Calculated properties

At the ωB97M-V/C-PCM//B3LYP-D4 level, HO₂⁻-driven oxidation in aqueous medium of the Ge–Si bond in a cluster mimicking SiGe beneath a native oxide film (Ge(OSiH₃)(SiH₃)₂-SiH₃) (1 M etchant, +3 explicit H2O, multi-step oxidation) (remark: this method missed its lab check) shows a Gibbs energy of the reactant complex relative to the separated reactants (25 °C) of 27.7 kJ/mol, a Gibbs energy of the first intermediate relative to the separated reactants (adduct, 25 °C) of -2.7 kJ/mol, a Gibbs energy of the second transition state relative to the separated reactants (Si-O forms and Ge-O breaks, 25 °C) of 10.5 kJ/mol, a Gibbs energy of the second intermediate relative to the separated reactants (with the bond whole, 25 °C) of -12.3 kJ/mol, a Gibbs energy of the third transition state relative to the separated reactants (Ge-O forms, Ge-Si breaks, O-O breaks and H transfer, 25 °C) of 11.6 kJ/mol and a Gibbs energy of the product complex relative to the separated reactants (25 °C) of -437.8 kJ/mol.